Computed values

Formula	Symmetry	System	Theory	Remark	Electron affinity [eV]
YNbN2	Pnma	(100) surface, 5.6 Å film	HSE06	doubtful: this k-mesh is coarse for a metal	3.50
K2LaReN4	I-4	(100) surface, 15.2 Å film	r²SCAN	-	1.38